First-principles data

When SrLaCuRuO6 (Pc) is calculated with r²SCAN+U, the average Bader volume of Sr is 15.4 Å^3, the average Bader volume of La is 17.6 Å^3, the average Bader volume of Cu is 8.6 Å^3, the average Bader volume of Ru is 9.6 Å^3 and the average Bader volume of O is 12.0 Å^3.
When Tl3Sc3USe8 (R-3m) is calculated with r²SCAN+rVV10, the minimum scandium–selenium bond distance d_min is 2.72 Å, the minimum uranium–selenium bond distance d_min is 2.83 Å and the minimum thallium–selenium bond distance d_min is 3.27 Å.
We ran r2SCAN on Cr2Pt9Zn (P4/mmm) and found that its average Bader volume of Cr is 9.4 Å^3, its average Bader volume of Pt is 16.5 Å^3 and its average Bader volume of Zn is 9.8 Å^3.
We ran r²SCAN+U on CuNiInF6 (P-31c) and found that its V_zz(Cu) is 0.69 ×10²¹ V/m², its electric field gradient asymmetry η at the copper nucleus is 0.00, its abs(C_Q) for Cu is 3.67 MHz, its highest Cu NQR frequency is 1.84 MHz, its V_zz(Ni) is 0.15 ×10²¹ V/m² and its electric field gradient asymmetry η at the nickel nucleus is 0.00.
We ran HSE06 on LaCuCmO4 (I4mm) and found that its calculated E_gap is 1.74 eV.
We ran r2SCAN on HfWZn4 (F-43m) and found that its NN Zn–Zn separation is 2.48 Å, its minimum hafnium–zinc bond distance d_min is 2.93 Å and its minimum tungsten–zinc bond distance d_min is 2.93 Å.
When NdP5O14 (Pmna) is calculated with HSE06 (remark: 4f levels left out), the calculated E_gap is 7.51 eV.
We ran r2SCAN on La4O4Se2S (Amm2) and found that its energy separation between the two highest valence bands is 0.04 eV.
We ran r2SCAN on Rb3Na(CO3)2 (P-3m1) and found that its mean atoms-in-molecules (AIM) charge on Rb is 0.87 e, its mean atoms-in-molecules (AIM) charge on Na is 0.91 e, its mean atoms-in-molecules (AIM) charge on C is 2.30 e and its mean atoms-in-molecules (AIM) charge on O is -1.35 e.
When Ca2Mn2Ge2N (C2/m) is calculated with r2SCAN, the formation energy is -0.73 eV/atom.
We ran r²SCAN+rVV10 on CdIn2SnAs4 (I-42m) and found that its shear elastic modulus is 26.9 GPa, its E is 70.0 GPa, its Poisson's ratio (μ) is 0.30, its density ρ is 5.63 g/cm3, its bulk modulus (K) is 58.7 GPa and its universal anisotropy factor A_U is 0.73.
When Rb2TaNiS4 (Fddd) is calculated with r²SCAN+rVV10, the mean atomic volume is 27.2 A^3/atom.
When La3Ni2PtSn3 (P-62m) is calculated with r2SCAN, the V_zz(La) is 5.93 ×10²¹ V/m², the electric field gradient asymmetry η at the lanthanum nucleus is 0.29, the abs(C_Q) for La is 29.6 MHz, the highest La NQR frequency is 6.28 MHz, the V_zz(Ni) is 8.06 ×10²¹ V/m² and the electric field gradient asymmetry η at the nickel nucleus is 0.00.
We ran r²SCAN+U on Ba5Fe3W2O15 (C2/m) and found that its occupation n_2p per O atom is 5.1 and its mean energy of the filled oxygen 2p states measured from the valence band edge is -3.66 eV.
We ran r²SCAN+U on Tl2CdNp3O12 (C2/m) and found that its calculated lowest direct bandgap is 1.52 eV and its calculated E_g (with SOC) is 1.02 eV.
When C9H6CoN8O2 (C2) is calculated with HSE06, the calculated E_gap is 3.31 eV.
When Pb3SnSe4 (P4/mmm) is calculated with r²SCAN+rVV10, the Fermi-level density of states g(E_F) in the presence of SOC is 0.006 per eV per atom.
When PuCl4 (P2/c) is calculated with r²SCAN+rVV10, the μ_Pu is 3.80 μ_B.
We ran r²SCAN+U on Sr10Cu5W4MoO30 (I4/m) and found that its occupation n_3d per Cu atom is 9.1, its mean energy of the filled copper 3d states measured from the valence band edge is -3.42 eV, its occupation n_5d per W atom is 3.0, its mean energy of the filled tungsten 5d states measured from the valence band edge is -4.56 eV, its occupation n_4d per Mo atom is 3.3 and its mean energy of the filled molybdenum 4d states measured from the valence band edge is -4.60 eV.
We ran r2SCAN on Sc2TaAg (P4/mmm) and found that its average Bader volume of Sc is 12.2 Å^3, its average Bader volume of Ta is 29.8 Å^3 and its average Bader volume of Ag is 25.8 Å^3.
When NaMo6Cl13 (P-1) is calculated with r²SCAN+U+rVV10, the ratio of bulk to shear moduli (K/G) is 1.74, the longitudinal speed of sound is 2.92 km/s, the shear sound velocity is 1.67 km/s, the average sound speed v_avg is 1.85 km/s, the Debye temperature θ_D is 192 K and the minimal lattice thermal conductivity (k_min) is 0.42 W m⁻¹ K⁻¹.
We ran r²SCAN+U+rVV10 on MnAl2I6Cl2 (C2/m) and found that its mean atoms-in-molecules (AIM) charge on Mn is 1.30 e, its mean atoms-in-molecules (AIM) charge on Al is 2.27 e, its mean atoms-in-molecules (AIM) charge on I is -0.69 e and its mean atoms-in-molecules (AIM) charge on Cl is -0.84 e.
We ran r2SCAN on Y3Zn2In3 (Cmcm) and found that its mean atomic volume is 23.9 A^3/atom.
We ran r2SCAN on Ag5Al3 (Fmm2) and found that its product of resistivity and electron mean free path along the least favourable axis is 11.7 ×10⁻¹⁶ Ω m².
When Y3BiSb2 (P-3m1) is calculated with r²SCAN+rVV10, the real part of the dielectric constant at a wavelength of 633 nm is 10 and the imaginary relative permittivity (2nk) at 633 nm is 13.
We ran r2SCAN on TaNiIrZn (I-4m2) and found that its free-carrier plasma frequency is 1.60 eV, its r.m.s. Fermi speed is 3.20 ×10⁵ m/s, its resistivity–mean free path product (ρλ) is 78.6 ×10⁻¹⁶ Ω m², its ω_p,min is 1.38 eV, its highest plasma frequency ω_p in any direction is 1.70 eV and its ρλ product along the best axis is 73.4 ×10⁻¹⁶ Ω m².
We ran r2SCAN on CsBiTeO6 (P312) and found that its minimum tellurium–oxygen bond distance d_min is 1.95 Å, its minimum bismuth–oxygen bond distance d_min is 2.12 Å and its minimum cesium–oxygen bond distance d_min is 3.09 Å.
When BaCu2SiSe3S (P1) is calculated with r²SCAN+rVV10, the electron effective mass for density of states calculations is 0.44 m₀, the conduction band effective density of states N_c at room temperature is 7.4e+18 per cm³, the CB1–CB2 separation is 1.12 eV, the effective mass of a hole (m*_h) is 0.95 m₀, the valence band DOS mass is 1.1 m₀ and the valence band effective density of states N_v at room temperature is 2.8e+19 per cm³.
We ran r2SCAN on Ba3AgSi2O8 (C2/m) and found that its electron effective mass m* is 4.90 m₀.
When GeRuTe (P2_1/c) is calculated with r2SCAN, the electron effective mass for density of states calculations is 1.4 m₀, the conduction band effective density of states N_c at room temperature is 4.2e+19 per cm³, the CB1–CB2 separation is 0.37 eV, the effective mass of a hole (m*_h) is 0.44 m₀, the valence band DOS mass is 1.4 m₀ and the valence band effective density of states N_v at room temperature is 4.1e+19 per cm³.
When Li2Se2O7 (Pnma) is calculated with HSE06, the calculated lowest direct bandgap is 5.29 eV and the calculated E_g (with SOC) is 5.29 eV.
We ran r²SCAN+rVV10 on Sb8Te9 (R-3m) and found that its occupation n_5p per Te atom is 4.2 and its mean energy of the filled tellurium 5p states measured from the Fermi level is -3.21 eV.